monoclinic PdPt$_2$NiSi$_4$ (Pm, monoclinic) was studied in r²SCAN, where its shortest distance from Pt to its first shell of neighbours equals 2.404 Å and its longest distance from Pt to its first shell of neighbours equals 2.925 Å. Within LDA, orthorhombic Sr$_2$LaNbO$_6$ (Pmm2, orthorhombic) is found to have a mean electron mass of 0.54 electron masses. MoAs (I41md) (+1% biaxial strain in the (001) plane) was studied in PET-OMAD-S (machine-learned potential), where its volume equals 16.0 Å³ per atom. 4H-ZnSe (P63mc) (+3.6% biaxial strain in the (0001) plane, other dimensions held) was studied in PBEsol, where its energy relative to the unstrained cell equals 24.92 meV/atom and its mean in-plane stress, positive in tension equals 4.743 GPa. NiAl2 (P-3m1) was studied in rev-vdW-DF2, where its volume equals 13.8 Å³ per atom. When unstrained BaTiO3 (P4mm) is measured, the electronic permittivity is 5.76 (square of refractive index), the refractive index is 2.39 (single crystal, wavelength not explicitly stated) and the size of the birefringence is 0.064 (single crystal, at 600 nm). rhombohedral barium titanium oxide (R3m, rhombohedral) ([0001] axis strained uniaxially by -0.5%) was studied in PBE, where its lowest optical phonon at the zone centre (negative if imaginary) equals 157.5 cm⁻¹, its mean electronic relative permittivity equals 5.558, its long-wavelength refractive index (mean over directions) equals 2.358 and its birefringence (extraordinary less ordinary index) equals -0.144. Within PBEsol, tetragonal barium calcium tungsten oxide (I4/m, tetragonal) (+2.4% equibiaxial strain in (110), other strain components zero) (remark: doubtful) is found to have a mean electron mass of 0.84 electron masses. Within LDA, monoclinic SnPtTe$_4$ (P2/m, monoclinic) (-1% (010) biaxial strain) (remark: doubtful) is found to have a density of states within about 0.2 eV of the Fermi level of 0.396 states/eV per atom.